{"compound": "Mg3RhAu", "space_group": "Cmcm", "method": "r2SCAN", "ratio of absorption cross-section to particle volume for a small sphere suspended in water at wavelengths of 400 to 700 nm [μm²/μm³]": 20, "ratio of absorption cross-section to particle volume for a small sphere suspended in water at wavelengths of 700 to 1350 nm [μm²/μm³]": 4.8}
{"compound": "Nb2Ru5SiB2", "space_group": "P4/mbm", "method": "r2SCAN", "ratio of absorption cross-section to particle volume for a small sphere suspended in water at wavelengths of 400 to 700 nm [μm²/μm³]": 7.7, "ratio of absorption cross-section to particle volume for a small sphere suspended in water at wavelengths of 700 to 1350 nm [μm²/μm³]": 2.5}
{"compound": "Hf2FeZn", "space_group": "P4/mmm", "method": "r2SCAN", "ratio of absorption cross-section to particle volume for a small sphere suspended in water at wavelengths of 400 to 700 nm [μm²/μm³]": 12, "ratio of absorption cross-section to particle volume for a small sphere suspended in water at wavelengths of 700 to 1350 nm [μm²/μm³]": 5.7}
{"compound": "YRh2Ga", "space_group": "Fm-3m", "method": "r2SCAN", "ratio of absorption cross-section to particle volume for a small sphere suspended in water at wavelengths of 400 to 700 nm [μm²/μm³]": 16, "ratio of absorption cross-section to particle volume for a small sphere suspended in water at wavelengths of 700 to 1350 nm [μm²/μm³]": 4.4}
{"compound": "BaRh6As4", "space_group": "P-6m2", "method": "r2SCAN", "ratio of absorption cross-section to particle volume for a small sphere suspended in water at wavelengths of 400 to 700 nm [μm²/μm³]": 13, "ratio of absorption cross-section to particle volume for a small sphere suspended in water at wavelengths of 700 to 1350 nm [μm²/μm³]": 4.6}
{"compound": "Mg2AuZn6", "space_group": "C2/m", "method": "r2SCAN", "ratio of absorption cross-section to particle volume for a small sphere suspended in water at wavelengths of 400 to 700 nm [μm²/μm³]": 9.1, "ratio of absorption cross-section to particle volume for a small sphere suspended in water at wavelengths of 700 to 1350 nm [μm²/μm³]": 3.2}
{"compound": "SrNi4P3", "space_group": "P4/mmm", "method": "r2SCAN", "ratio of absorption cross-section to particle volume for a small sphere suspended in water at wavelengths of 400 to 700 nm [μm²/μm³]": 31, "ratio of absorption cross-section to particle volume for a small sphere suspended in water at wavelengths of 700 to 1350 nm [μm²/μm³]": 6.4}
{"compound": "Cu6Au5Si", "space_group": "Immm", "method": "r2SCAN", "ratio of absorption cross-section to particle volume for a small sphere suspended in water at wavelengths of 400 to 700 nm [μm²/μm³]": 25, "ratio of absorption cross-section to particle volume for a small sphere suspended in water at wavelengths of 700 to 1350 nm [μm²/μm³]": 2.4}
{"compound": "ZnGaSn", "space_group": "F-43m", "method": "r2SCAN", "ratio of absorption cross-section to particle volume for a small sphere suspended in water at wavelengths of 400 to 700 nm [μm²/μm³]": 9.9, "ratio of absorption cross-section to particle volume for a small sphere suspended in water at wavelengths of 700 to 1350 nm [μm²/μm³]": 1.3}
{"compound": "ScCu2Al2", "space_group": "I4/mmm", "method": "r2SCAN", "ratio of absorption cross-section to particle volume for a small sphere suspended in water at wavelengths of 400 to 700 nm [μm²/μm³]": 18, "ratio of absorption cross-section to particle volume for a small sphere suspended in water at wavelengths of 700 to 1350 nm [μm²/μm³]": 6.0}
{"compound": "YZn2Si2", "space_group": "I4/mmm", "method": "r2SCAN", "ratio of absorption cross-section to particle volume for a small sphere suspended in water at wavelengths of 400 to 700 nm [μm²/μm³]": 15, "ratio of absorption cross-section to particle volume for a small sphere suspended in water at wavelengths of 700 to 1350 nm [μm²/μm³]": 4.2}
{"compound": "Sr4Rh2Ga3", "space_group": "C2/m", "method": "r2SCAN", "ratio of absorption cross-section to particle volume for a small sphere suspended in water at wavelengths of 400 to 700 nm [μm²/μm³]": 26, "ratio of absorption cross-section to particle volume for a small sphere suspended in water at wavelengths of 700 to 1350 nm [μm²/μm³]": 7.1}
{"compound": "Mg2IrSn", "space_group": "P63/mmc", "method": "r2SCAN", "ratio of absorption cross-section to particle volume for a small sphere suspended in water at wavelengths of 400 to 700 nm [μm²/μm³]": 20, "ratio of absorption cross-section to particle volume for a small sphere suspended in water at wavelengths of 700 to 1350 nm [μm²/μm³]": 5.6}
{"compound": "Ca2MgZn2", "space_group": "Immm", "method": "r2SCAN", "ratio of absorption cross-section to particle volume for a small sphere suspended in water at wavelengths of 400 to 700 nm [μm²/μm³]": 33, "ratio of absorption cross-section to particle volume for a small sphere suspended in water at wavelengths of 700 to 1350 nm [μm²/μm³]": 3.4}
{"compound": "Y2AuGe", "space_group": "P21/m", "method": "r2SCAN", "ratio of absorption cross-section to particle volume for a small sphere suspended in water at wavelengths of 400 to 700 nm [μm²/μm³]": 19, "ratio of absorption cross-section to particle volume for a small sphere suspended in water at wavelengths of 700 to 1350 nm [μm²/μm³]": 6.9}
{"compound": "Y5ScAs6", "space_group": "C2/m", "method": "r2SCAN", "ratio of absorption cross-section to particle volume for a small sphere suspended in water at wavelengths of 400 to 700 nm [μm²/μm³]": 12, "ratio of absorption cross-section to particle volume for a small sphere suspended in water at wavelengths of 700 to 1350 nm [μm²/μm³]": 3.7}